Calculated properties

Formula, Space group, System, Theory, Remark, Vibrational energy ħω of P in the fixed host (lowest of three modes) [meV], Vibrational energy ħω of P in the fixed host (middle of three modes) [meV], Vibrational energy ħω of P in the fixed host (highest of three modes) [meV]
Pd, Fm-3m, "interstitial P, most stable site, P next to 6 Pd", r2SCAN, "run without spin, though r2SCAN would give the crystal moments", 53, 53, 53
AlTi₂C, P6₃/mmc, "one P atom captured by the Al monovacancy, 6 Ti and 6 Al around the phosphorus atom", r2SCAN, -, 16, 16, 28